With r2SCAN shifted to the HSE06 gap + spin-orbit coupling, we obtain for KBiTe2 in R-3m an ordinary refractive index at 589 nm of 4.00 and a refractive index at 589 nm for light polarized along c of 3.88. With r2SCAN shifted to the HSE06 gap, we obtain for K2CdPdO4 in P2/m a 589 nm refractive index for polarization 30° off the c-axis of 2.16, a n (λ = 589 nm, E at 12° to a) of 2.51 and a refractive index nb at 589 nm of 2.58.